[PBEsol+DMFT] Mn2Rh3Sb [P-3m1, trigonal], (0001) plane strained biaxially by -3%: largest lasting moment of a d shell in the paramagnet = 3.881 μB, largest instantaneous moment of a d shell = 3.987 μB
[HSE06] Ba3Zn2Sn4 [C2/m, monoclinic], (001) plane strained biaxially by +2%: calculated band gap = 0.0 eV